DFT results

ωB97M-V//ωB97X-D3(BJ) gives the gas-phase dissociation WSCl → WS + Cl (remark: not checked against measurements; a ground state's spin is unsure) a bond dissociation energy at 0 K of 4.64 eV. r2SCAN-D4//ωB97X-D3(BJ) gives the gas-phase dissociation BEt → B + C2H5 (remark: not checked against measurements) a bond dissociation energy at 0 K of 3.49 eV. B2GP-PLYP-D3(BJ)//ωB97X-D3(BJ) gives the gas-phase dissociation Ti(NH2)2(NMe2) → Ti(NH2)(NMe2) + NH2 (remark: not checked against measurements; a structure keeps a stray imaginary mode) a bond dissociation energy at 0 K of 4.12 eV. ωB97M-V//ωB97X-D3(BJ) predicts that the gas-phase dissociation TiMeCl2 → TiCl2 + CH3 (remark: not checked against measurements) has a bond dissociation energy at 0 K of 2.47 eV. ωB97M-V//ωB97X-D3(BJ) gives the gas-phase dissociation Hf(NH2)(NMe2) → Hf(NH2) + NMe2 (remark: not checked against measurements) a bond dissociation energy at 0 K of 3.88 eV. r2SCAN-D4//ωB97X-D3(BJ) gives the unimolecular decomposition of GaF$_{2}$(OH)(g) to GaF(OH)(g) and F(g) (remark: not checked against measurements) a bond dissociation energy at 0 K of 5.12 eV. PBE0-D3(BJ)//ωB97X-D3(BJ) predicts that the gas-phase dissociation Hdmpd → (CH3)2CCHCCH2 + CH3 (parent molecule: 2,4-dimethyl-1,3-pentadiene) (remark: not checked against measurements) has a bond dissociation energy at 0 K of 3.51 eV. r2SCAN-D4//ωB97X-D3(BJ) gives the unimolecular gas-phase decomposition of SiH(NH$_{2}$)$_{2}$ to SiH(NH$_{2}$) + NH$_{2}$ (remark: not checked against measurements) a bond dissociation energy at 0 K of 2.90 eV. B2GP-PLYP-D3(BJ)//ωB97X-D3(BJ) gives the gas-phase dissociation SiPh → Si + Ph (remark: not checked against measurements) a bond dissociation energy at 0 K of 3.60 eV. ωB97M-V//ωB97X-D3(BJ) gives the gas-phase dissociation O2 → O + O (parent molecule: oxygen) (remark: not checked against measurements) a bond dissociation energy at 0 K of 5.21 eV. ωB97M-V//ωB97X-D3(BJ) predicts that the gas-phase dissociation HfH → Hf + H (remark: not checked against measurements; an atom's spin-orbit lowering may be too small) has a bond dissociation energy at 0 K of 2.76 eV. r2SCAN-D4//ωB97X-D3(BJ) gives the gas-phase dissociation SiOClBr → SiClBr + O (remark: not checked against measurements) a bond dissociation energy at 0 K of 5.61 eV. ωB97M-V//ωB97X-D3(BJ) predicts that the gas-phase dissociation GaMeEt → GaEt + CH3 (remark: not checked against measurements) has a bond dissociation energy at 0 K of 1.43 eV. r2SCAN-D4//ωB97X-D3(BJ) predicts that the gas-phase dissociation Rh(SiH3)(CO)4 → Rh(SiH3)(CO)3 + CO (remark: not checked against measurements) has a bond dissociation energy at 0 K of 1.03 eV. r2SCAN-D4//ωB97X-D3(BJ) gives the gas-phase dissociation HNO → NH + O (remark: not checked against measurements) a bond dissociation energy at 0 K of 4.92 eV. CCSD(T)//ωB97X-D3(BJ) gives the unimolecular gas-phase decomposition of V(OH)$_{3}$ to V(OH)$_{2}$ + OH (remark: not checked against measurements) a bond dissociation energy at 0 K of 3.99 eV. r2SCAN-D4//ωB97X-D3(BJ) predicts that the unimolecular gas-phase decomposition of Ru(PF$_{3}$)$_{2}$ to Ru(PF$_{3}$) + PF$_{3}$ (remark: not checked against measurements; a ground state's spin is unsure) has a bond dissociation energy at 0 K of 1.87 eV. r2SCAN-D4//ωB97X-D3(BJ) predicts that the gas-phase dissociation AlMePh → AlPh + CH3 (remark: not checked against measurements) has a bond dissociation energy at 0 K of 2.02 eV. PBE0-D3(BJ)//ωB97X-D3(BJ) gives the gas-phase dissociation AlCl2(SMe) → AlCl2 + SMe (remark: not checked against measurements) a bond dissociation energy at 0 K of 3.65 eV. PBE0-D3(BJ)//ωB97X-D3(BJ) gives the gas-phase dissociation CuCp2 → CuCp + Cp (remark: not checked against measurements) a bond dissociation energy at 0 K of 2.09 eV. B2GP-PLYP-D3(BJ)//ωB97X-D3(BJ) predicts that the gas-phase dissociation PH2(SiMe3) → PH(SiMe3) + H (remark: not checked against measurements) has a bond dissociation energy at 0 K of 3.38 eV. PBE0-D3(BJ)//ωB97X-D3(BJ) predicts that the gas-phase dissociation Mg(NEt2)(OH) → Mg(NEt2) + OH (remark: not checked against measurements) has a bond dissociation energy at 0 K of 4.48 eV. ωB97M-V//ωB97X-D3(BJ) gives the gas-phase dissociation CoCl2(NCMe) → CoCl2 + MeCN (NCMe: acetonitrile) (remark: not checked against measurements) a bond dissociation energy at 0 K of 0.85 eV. PBE0-D3(BJ)//ωB97X-D3(BJ) gives the gas-phase dissociation Rh(CO)(NO) → Rh(CO) + NO (remark: not checked against measurements) a bond dissociation energy at 0 K of 2.30 eV.